First-principles data

fourfold-coordinated vacancy next to Sn and Sc in polar HfO$_2$ at Δμ(O) = −3 eV
functional: r2SCAN (Freysoldt)
depth of the first electron: 2.42 eV
relaxation energy of the first electron: 1.41 eV
optical depth of the first electron: 3.83 eV
binding energy: 0.862 eV